DFT results

r2SCAN meta-GGA gives orthorhombic SmCoSi₂ (110) (space group Cmcm, #63) (nonmagnetic calculation) an electron work function of 3.16 eV.
r2SCAN meta-GGA predicts that cubic HfMn (space group Pm3̄m, #221) has a K_0 of 67 GPa.
r2SCAN meta-GGA predicts that cubic LiFeRh₂ (space group Fm3̄m, #225) has a largest atomic magnetic moment of 3.38 Bohr magnetons, a magnetic polarization J of 0.00 T, an absolute value of the spin polarization at E_F of 0.00 % and an energetic preference for ferromagnetism over the lowest-lying alternative ordering of -55 meV per magnetic atom.
r2SCAN meta-GGA predicts that orthorhombic BaSrY₂S₅ (space group Pnma, #62) has a heat of formation of -2.44 eV atom⁻¹.
BEEF-vdW gives orthorhombic CaCr₆Sn (space group Cmcm, #63) (compare: mixture) an energy of formation ΔE_f at the BEEF-vdW level of -0.001 eV atom⁻¹, a BEEF-vdW ensemble spread in E_form of 0.096 eV atom⁻¹, an ensemble error estimate for the energy with respect to the mixture of competing phases of 76 meV per atom and an ensemble fraction with E < E(competing-phase mixture) of 2 %.
r2SCAN+U+rVV10 gives cubic manganese(II) fluoride (space group Pa3̄, #205) a net magnetization per magnetic atom after relaxation of the spin directions of 0.00 Bohr magnetons.
HSE06 hybrid DFT gives orthorhombic Li₂FeP₄O₁₂ (space group Pmna, #53) (remark: the magnetic order is undecided) a net magnetic moment μ of 0.00 μB per atom.
r2SCAN+rVV10 predicts that orthorhombic Fe₂Au₅As₃ (space group Pmn2₁, #31) has a mean atomic volume of 16.2 Å^3/atom.